Calculated properties

revPBE predicts that B31 NiSi has a N(E) within ~0.2 eV of E_F of 0.285 states/eV per atom.
DFT (PBEsol) predicts that a (001) slab of ordered Sn0.75Ge0.25 in C2/c (7.9 Å thick film) (remark: doubtful) has a N(E) within ~0.2 eV of E_F of 0.466 states/eV per atom.
DFT (PBEsol) predicts that the (11-20) surface of NiFe in P-6m2 (6.2 Å film) (remark: doubtful) has a N(E) within ~0.2 eV of E_F of 1.066 states/eV per atom and a spin polarization near the Fermi level of -67.83 %.
DFT (PBE) predicts that the (010) surface of TiSi in Cmmm (12.3 Å film) has a N(E) within ~0.2 eV of E_F of 0.693 states/eV per atom.